* Co2Ag3Al2 in C2/m, -1.6% biaxial strain in the (001) plane: EAM (force field) elastic strain energy 3.918 meV/atom, mean in-plane normal stress in the tension-positive convention -2.635 GPa
* V2WO8 in P1, No. 1, P1-type order, 75% pairs of dissimilar atoms: DFT (PBEsol) hole effective mass (harmonic mean over directions) 2.085 m0, relative energy taking the Cm atomic ordering with 20% unlike-species pairs as zero 6.068 meV/atom
* In2F3 in C2/m, -0.75% biaxial strain in the (001) plane: DFT (r2SCAN) calculated Eg (direct) 2.157 eV
* CsKGe2H6 in Pm, No. 6: DFT (LDA) electron effective mass m* 0.90 m0